## interstitial hydrogen near the interface of an Al2O3 layer on In-terminated InAs(001), 0.1 Å into the amorphous Al2O3 from interface 2, the lower cation-terminated (001) face of InAs against Al2O3, bonded to 1 O at charge +1, bonded to 1 O at charge -1, Fermi level at the VBM of InAs, against H2 molecules
DFT-HSE06 results
remark: one site in one model; includes a wider rearrangement of the stack; the H stays a proton, with its electrons on the stack's own atoms; an unsure charge correction; not checked against measurements
E^f (q = -1): 0.05 eV

## SiH2Cl/RhSi(011) (MnP-type, b < a < c setting, Si-terminated) with 12.6 Si/nm² preadsorbed, in-plane cell area 1.58 nm²
optB88-vdW//rev-vdW-DF2 results
remark: the same calculation in rev-vdW-DF2 missed its lab check on clean surfaces; the search may have missed a lower arrangement of the layer
formation energy taking SiH4(g), HCl(g) and H2(g) as reference states: -1.59 eV

## RuH2/RuAl(110) with mixed Al/Ru termination
rev-vdW-DF2 results
remark: this method missed its lab check; some starts fell apart, so it may be short-lived
formation energy relative to Ru(s) and H2(g): 0.82 eV

## adsorbed SiHCl2 on the silicon-terminated (111) surface of CoSi2 already bearing 1.8 PF3 per square nanometer, in-plane cell area 1.12 nm²
RPBE//rev-vdW-DF2 results
remark: the same calculation in rev-vdW-DF2 missed its lab check on clean surfaces
formation energy taking HCl(g), SiH4(g) and H2(g) as reference states: -1.65 eV
change in adsorption energy relative to the clean surface (positive = weaker binding): 0.09 eV

## CO-precovered Ru(0001) (5.9 CO per nm²) with adsorbed COOH, in-plane cell area 1.02 nm²
optB88-vdW//rev-vdW-DF2 results
remark: the same calculation in rev-vdW-DF2 missed its lab check on clean surfaces
formation energy taking H2O(g), CH4(g) and H2(g) as reference states: 0.92 eV
change in adsorption energy relative to the clean surface (positive = weaker binding): -0.04 eV

## cyclo[CCHCHCHCHCH] adsorbed on Ru/Si-terminated CsCl-type RuSi(110) precovered with 14.4 Si per nm², in-plane cell area 0.97 nm²
rev-vdW-DF2 results
remark: this method missed its lab check on clean surfaces; the surface itself rearranges
formation energy with CH4(g) and H2(g) as reference states: 6.06 eV
change in adsorption energy relative to the clean surface (positive = weaker binding): -0.15 eV

## interstitial Ga near the a-Al2O3/a-InGaZn4O7 interface, 4.6 Å into the amorphous Al2O3 from interface 2, bonded to 4 O at charge +3, bonded to 1 O at charge +1, Fermi level at the VBM of amorphous InGaZn4O7, against α-Ga
DFT-HSE06 results
remark: one site in one model; includes a wider rearrangement of the stack; the defect moves or rebonds away from this site; not converged with the cell's size; its depth differs with its charge; a hybrid's energy for a metal is a doubtful reference; not checked against measurements
E^f (q = +3): -8.73 eV

## Rh(CH2CHCHCH2)Cp adsorbed on Rh(211) precovered with 7.9 O per nm², in-plane cell area 1.78 nm²
r²SCAN+rVV10//rev-vdW-DF2 results
remark: the same calculation in rev-vdW-DF2 missed its lab check on clean surfaces; the slab's lower magnetic state isn't used
formation energy (against Rh(CH2CHCHCH2)Cp(g)): -2.33 eV
change in adsorption energy relative to the clean surface (positive = weaker binding): 2.05 eV

## Ga_i near the amorphous SiO2/amorphous InGaZnO4 interface, model 2, 0.9 Å into the amorphous InGaZnO4 from interface 2, bonded to 5 O at charge +3, bonded to 3 O + 1 Si at charge +1, Fermi level at the VBM of amorphous InGaZnO4, against α-Ga
DFT-HSE06 results
remark: one site in one model; includes a wider rearrangement of the stack; a hybrid's energy for a metal is a doubtful reference; not checked against measurements
E^f (q = +1): -2.05 eV

## Al(dmap)Cl adsorbed on Al/Cu-terminated η2-CuAl(001) (axes b < c < a), dmap: 1-dimethylamino-2-propoxide
optB88-vdW//rev-vdW-DF2 results
remark: the same calculation in rev-vdW-DF2 missed its lab check
ΔE_f relative to Al(s), CH4(g), H2O(g), NH3(g), HCl(g) and H2(g): -0.34 eV

## O_i defect in amorphous In-Ga-Zn oxide, cation ratio In:Ga:Zn = 2:1:2, site where it relaxes to a peroxide ion in the 0 charge state, one O coordinated to Zn at 1.94 and 1.95 Å, the other to Ga at 1.90 Å and Zn at 2.10 Å, Fermi level at the CBM, relative to ½O2
HISS results
remark: a learned potential made the glass; not checked against measurements, and a related check on crystals missed; a single hole may be bound too weakly; one site in one model; includes a lasting rearrangement of the glass; a lower form of another sort isn't counted
defect formation energy E^f[X^q] for q = -1: 0.07 eV

## interstitial H near the interface of Al2O3 on cation-terminated In0.5Ga0.5As(001), 0.1 Å into the amorphous Al2O3 from interface 1, the upper cation-terminated (001) face of In0.5Ga0.5As against Al2O3, bonded to 1 O at charge +1, bonded to 1 O at charge -1, Fermi level at the VBM of In0.5Ga0.5As, against H2 molecules
DFT-HSE06 results
remark: one site in one model; its depth differs with its charge; not checked against measurements
E^f (q = +1): -0.79 eV

## CH3C(CH)CH3 adsorbed on the Si-terminated Mo5Si3(110) surface
rev-vdW-DF2 results
remark: this method missed its lab check
formation energy with CH4(g) and H2(g) as reference states: 2.64 eV

## adsorbed Sc(CH3NCH2) on Sc–Si-terminated ScSi(010) (lattice constants ordered c < a < b)
optB88-vdW//rev-vdW-DF2 results
remark: the same calculation in rev-vdW-DF2 missed its lab check
ΔE_f [Sc(s), CH4(g), NH3(g), H2(g) reference]: 1.02 eV

## interface-near V_Si beneath pseudomorphically strained Ge on Si(001), 0.7 Å into the Si from interface 1, at a site bonded to 2 Ge + 2 Si, Fermi level at the VBM of Ge, against Si
DFT-r2SCAN results
remark: one site in one model; a nearby site is lower; a lower state of another sort isn't counted; not checked against measurements
E^f (q = 0): 3.12 eV
E^f (q = -1): 2.84 eV
E^f (q = -2): 2.78 eV

## N(CH3)2-precovered Mo(110) (4.5 N(CH3)2 per nm²) with adsorbed CH3CHOH, in-plane cell area 1.12 nm²
rev-vdW-DF2 results
remark: this method missed its lab check on clean surfaces; the layer rearranges into a higher form than its reference, and a lower one may exist
formation energy taking CH4(g), H2O(g) and H2(g) as reference states: 1.84 eV
change in adsorption energy relative to the clean surface (positive = weaker binding): 0.85 eV

## O vacancy in the interfacial region of orthorhombic HfO2(100) on amorphous SiO2, 2.1 Å into the amorphous SiO2 from interface 2, at a site bonded to 2 Si, Fermi level at the VBM of orthorhombic HfO2, against O2 molecules
HISS results
remark: one site in one model; not checked against measurements
E^f (q = +1): 4.46 eV
E^f (q = 0): 5.59 eV

## SiH3SiHSiH3 adsorbed on Si-terminated NiSi2(111) precovered with 15.6 Ni per nm², 1.15 nm² cell
RPBE//rev-vdW-DF2 results
remark: the same calculation in rev-vdW-DF2 missed its lab check on clean surfaces; the surface itself rearranges; an adsorbate has partly split; an adsorbed state may be short-lived
formation energy with SiH4(g) and H2(g) as reference states: -1.31 eV
change in adsorption energy relative to the clean surface (positive = weaker binding): -1.29 eV

## OH on the hfac-covered Ir(211) surface (1.6 hfac nm⁻²), 1.82 nm² cell, hfac: hexafluoroacetylacetonate
r²SCAN+rVV10//rev-vdW-DF2 results
remark: the same calculation in rev-vdW-DF2 missed its lab check on clean surfaces
formation energy with H2O(g) and H2(g) as reference states: -0.77 eV

## near-interface H interstitial in Al2O3/Si(001), 3.7 Å into the Si from interface 1, the upper (001) face of Si against Al2O3, bonded to 2 Si at charge +1, bonded to 1 Si at charge -1, Fermi level at the VBM of Si, against H2 molecules
DFT-HSE06 results
remark: one site in one model; not checked against measurements
E^f (q = 0): 1.47 eV
E^f (q = -1): 2.28 eV

## Ir(Me-amd)(CO) adsorbed on Si-terminated IrSi(011) (axes b < a < c) precovered with 15.3 Si per nm², 1.57 nm² cell, Me-amd: N,N'-dimethylacetamidinate
RPBE//rev-vdW-DF2 results
remark: the same calculation in rev-vdW-DF2 missed its lab check on clean surfaces; the surface itself rearranges; the layer is metastable
formation energy (reference states: Ir(s), CH4(g), NH3(g), H2O(g), H2(g)): 5.40 eV
change in adsorption energy relative to the clean surface (positive = weaker binding): -0.77 eV

## Co on Si's site near the interface of pseudomorphic Si0.75Ge0.25 on Si(001), 2.1 Å into the Si0.75Ge0.25 from interface 1, at a site bonded to 4 Si, Fermi level at the VBM of Si0.75Ge0.25, against hcp Co and Si
DFT-HSE06 results
remark: one site in one model; a lower electronic state wasn't relaxed; not converged with the cell's size; a hybrid's energy for a metal is a doubtful reference; not checked against measurements
E^f (q = +1): 2.25 eV

## O interstitial (O_i) near the interface, o-Hf0.5Zr0.5O2(100) on a-Al2O3, 0.6 Å into the orthorhombic Hf0.5Zr0.5O2 from interface 1, bonded to 1 Hf + 1 O + 1 Zr at charge 0, bonded to 2 Al + 1 Hf + 1 Zr at charge -2, Fermi level at the VBM of orthorhombic Hf0.5Zr0.5O2, against O2 molecules
DFT-r2SCAN results
remark: one site in one model; the defect moves or rebonds away from this site; not checked against measurements
E^f (q = -1): 3.00 eV

## AlI2 adsorbate on the CoAl(110) slab with mixed Al–Co termination and a pre-existing Cl adlayer of 6.6 atoms/nm², in-plane cell area 0.91 nm²
rev-vdW-DF2 results
remark: this method missed its lab check on clean surfaces; an adsorbed state may be short-lived
reaction energy of formation from solid aluminum, gaseous HI and gaseous H2: -3.41 eV

## adsorbed Al(CH3)2 on Al3Sc(111) (mixed Al/Sc termination, 10.3 Sc/nm² preadsorbed), in-plane cell area 1.16 nm²
r²SCAN+rVV10//rev-vdW-DF2 results
remark: the same calculation in rev-vdW-DF2 missed its lab check on clean surfaces
reaction energy of formation from solid aluminum, gaseous CH4 and gaseous H2: -0.39 eV
change in adsorption energy relative to the clean surface (positive = weaker binding): -0.72 eV

## oxygen vacancy (V_O) in amorphous indium germanium oxide with In:Ge = 5:1, site-averaged (5 sites, 3 In per O site), E_F = CBM, vs ½O2
DFT-HSE06 results
remark: a learned potential made the glass; not checked against measurements; some of its traps are shallow in r2SCAN, and may ionise in a larger cell; at some sites another trap is over 1 eV lower
defect formation energy E^f[X^q] for q = 0: 3.01 eV

## O_i defect in amorphous In-Ga-Zn oxide, cation ratio In:Ga:Zn = 1:1:2, site hosting a peroxide anion at net defect charge 0, cation–O distances 1.93 Å (Ga) and 2.04 Å (Zn) for one atom, 1.89 Å (Ga) and 1.97 Å (Zn) for the other, electron chemical potential at the CBM, ½O2 reference state
DD-PBE0 results
remark: a learned potential made the glass; not checked against measurements, and a related check on crystals missed; a single hole may be bound too weakly; one site in one model
defect formation energy E^f[X^q] for q = -1: -0.47 eV

## interstitial H near the HfO2/GaAs(110) interface, 0.2 Å into the GaAs from interface 2, the lower (110) face of GaAs against HfO2, bonded to 1 O at charge +1, bonded to 2 Hf at charge -1, Fermi level at the VBM of GaAs, against H2 molecules
DFT-HSE06 results
remark: one site in one model; its depth differs with its charge; not checked against measurements
E^f (q = -1): 1.32 eV

## cyclic surface species cyclo[CH(SiCl2)CHCHCHCH] on the mixed silicon/titanium-terminated Ti5Si3(0001) face
optB88-vdW//rev-vdW-DF2 results
remark: the same calculation in rev-vdW-DF2 missed its lab check; the program warned about an electronic state; some starts fell apart, so it may be short-lived
formation energy relative to HCl(g), SiH4(g), CH4(g) and H2(g): 1.30 eV

## silicon vacancy near the interface between SiO2 and Si0.75Ge0.25(110) strained to the Si lattice, distance 0.8 Å into Si0.75Ge0.25 from interface 2, 1 O + 3 Si coordinated site, E_F at VBM of Si0.75Ge0.25, elemental Si reference
DFT-HSE06 results
remark: one site in one model; not converged with the cell's size; not checked against measurements
E^f (q = -2): 4.69 eV

## near-interface H interstitial in Al2O3/Ge(001), 0.2 Å into the Ge from interface 1, the upper (001) face of Ge against Al2O3, bonded to 1 O at charge +1, bonded to 1 Ge at charge -1, Fermi level at the VBM of Ge, against H2 molecules
HISS results
remark: one site in one model; not checked against measurements
E^f (q = -1): 0.72 eV

## cyclo[CH2CHCHCHCHCH]* on Pt(111)
r²SCAN+rVV10//rev-vdW-DF2 results
remark: the same calculation in rev-vdW-DF2 missed its lab check
formation energy with CH4(g) and H2(g) as reference states: 4.60 eV